P on Ni sites at the coincidence-matched interface of N-terminated wurtzite AlN(000-1) with NiAl(110), substitution at the most compressed Ni site, coverage one solute per 0.93 nm², 8 and 11 surface cells matched, relative rotation 12.4°, AlN strained 3.7% and -2.7% by r²SCAN (remark: not checked against measurements; an idealized interface, with no sites tried inside the AlN) => segregation energy from a substitutional site in bulk NiAl (negative if bound) -2.02 eV
Ta replacing Al at the Σ9 (221) symmetric tilt boundary about [1-10] in CsCl-type NiAl, Al substitutional site, 2.7 Å off the boundary plane, 1 solute/0.74 nm² by r²SCAN (remark: not checked against measurements) => segregation energy from a substitutional site in bulk NiAl (negative if bound) -0.74 eV